Simulation summary

Formula; System; Functional; Remark; Mean nearest-neighbour distance of chlorine [angstrom]; Shift of Cl away from its nominal lattice site [angstrom]; avg. NN bond length of the replaced host atom (undoped) [angstrom]
chlorine-doped 2H-WSe2 (P63/mmc) at a doping level of 3.2×10²⁰ atoms/cm³ (1% Se-site substitution); bulk layered crystal, periodic array of neutral dopants, at the undoped r2SCAN+rVV10 lattice, site symmetry 3m; r2SCAN+rVV10; not checked against measurements; 2.494; 0.08; 2.533